With optB86b-vdW, we obtain for TaNbSe$_2$Br$_2$ in No. 31 a theoretical density of 7.37 g/cc and an energy relative to competing phases of 32 meV/atom.
With PBEsol, we obtain for CaHf$_2$N$_3$ in No. 194 a volume of 12.2 Å3/atom.
With r2SCAN, we obtain for Sc$_3$Mg in No. 221 a volume of 24.5 Å3/atom.
With LDA, we obtain for Na3TlGeO4 in P212121 an E$_{form}$ of -1.66 eV per atom.
With r2SCAN+rVV10, for the best-conducting or the mean polarisation, we obtain for ZrAsTe in No. 129 a lowest plasmon excitation energy (polarization-averaged or polarized along the best-conducting direction) of 18.32 eV.
With r2SCAN, we obtain for K2CuP in Cmcm an E$_{form}$ of -0.44 eV per atom.
Calculations on PbPtSe$_2$ in No. 164 with HSE06 yield a theoretical density of 8.93 g/cc.
Calculations on half-Heusler TiPtGe with r2SCAN yield a volume of 17.5 Å3/atom.